{"formula": "LaTlS₂", "sg": "R3m, No. 160", "xc": "PET-OMAD-S (machine-learned potential)", "ΔHf [eV/atom]": -1.39}
{"formula": "KRbS", "sg": "P6₃/mmc, No. 194", "xc": "LDA", "ΔHf [eV/atom]": -1.07}
{"formula": "SrMgPd₂Ga", "sg": "I-4m2, No. 119", "xc": "rVV10", "ΔHf [eV/atom]": -0.65}
{"formula": "ordered Hf₀.₅Zr₀.₅Hg", "sg": "P4mm, No. 99", "xc": "r2SCAN", "ΔHf [eV/atom]": -0.08}
{"formula": "MoRhCu₄", "sg": "F-43m, No. 216", "xc": "SCAN", "ΔHf [eV/atom]": 0.12}
{"formula": "TaVAu6", "sg": "Cmmm", "xc": "r2SCAN", "ΔHf [eV/atom]": -0.02}
{"formula": "Nb₃CoAl₃Si₂", "sg": "P-62m, No. 189", "xc": "r²SCAN+rVV10", "ΔHf [eV/atom]": -0.52}
{"formula": "NiCu2In", "sg": "P4/mmm", "xc": "optB86b-vdW", "ΔHf [eV/atom]": -0.02}
{"formula": "WFeCoSi", "sg": "F-43m, No. 216", "xc": "LDA", "remark": "doubtful: it includes the strain energy of another functional's geometry", "ΔHf [eV/atom]": -0.17}
{"formula": "CuPS4", "sg": "P-1", "xc": "LDA", "remark": "doubtful: it includes the strain energy of another functional's geometry", "ΔHf [eV/atom]": -0.21}
{"formula": "Al₂BiSe", "sg": "R-3m, No. 166", "xc": "rev-vdW-DF2", "ΔHf [eV/atom]": -0.13}
{"formula": "Sc3Al2AgSe8", "sg": "R3m", "xc": "r2SCAN", "ΔHf [eV/atom]": -1.40}
{"formula": "Y₃ZnIn₂Al₃", "sg": "P-62m, No. 189", "xc": "optPBE-vdW", "ΔHf [eV/atom]": -0.45}
{"formula": "Mg₃Sc₂Os", "sg": "P4/mmm, No. 123", "xc": "r2SCAN", "ΔHf [eV/atom]": -0.27}
{"formula": "LaYAuZn", "sg": "F-43m, No. 216", "xc": "HSE06", "ΔHf [eV/atom]": -0.57}
{"formula": "B11 TiAu", "sg": "P4/nmm, No. 129", "xc": "RPA@r²SCAN", "ΔHf [eV/atom]": -0.45}